Calculated properties

rev-vdW-DF2 with spin-orbit coupling run on 6-layer stack of BN in Ab Bc Ca Bc Ca Bc stacking, atomic planes listed from the bottom, A/B/C for anions and a/b/c for cations (remark: not checked against measurements) finished: ΔV (electrostatic potential averaged over atomic sites, layer 2 − layer 1, counted from the bottom) = 163.0 mV, ΔV (electrostatic potential averaged over atomic sites, layer 3 − layer 2, counted from the bottom) = 137.3 mV, ΔV (electrostatic potential averaged over atomic sites, layer 4 − layer 3, counted from the bottom) = -130.7 mV, ΔV (electrostatic potential averaged over atomic sites, layer 5 − layer 4, counted from the bottom) = 128.8 mV, ΔV (electrostatic potential averaged over atomic sites, layer 6 − layer 5, counted from the bottom) = -157.2 mV
rev-vdW-DF2 with spin-orbit coupling run on a 4-layer stack of GaS in AbbA CaaC AccA CaaC stacking, sites lettered from the bottom, anions in capitals (remark: not checked against measurements) finished: ΔV (electrostatic potential averaged over atomic sites, layer 2 − layer 1, counted from the bottom) = 23.3 mV, ΔV (electrostatic potential averaged over atomic sites, layer 3 − layer 2, counted from the bottom) = -0.4 mV, ΔV (electrostatic potential averaged over atomic sites, layer 4 − layer 3, counted from the bottom) = -7.9 mV